orthorhombic AlBN2 (space group #26) (at 2 GPa) was studied in HSE06+BSE, where its binding energy of the lowest direct exciton equals 0.392 eV, its energy of the lowest bright exciton equals 5.737 eV and its refractive index at 589 nm with excitons equals 2.199. Within HSE06+BSE, monoclinic BaAsPN4 (space group #9) is found to have a binding energy of the lowest direct exciton of 0.583 eV, an energy of the lowest bright exciton of 3.421 eV and a refractive index at 589 nm with excitons of 2.251.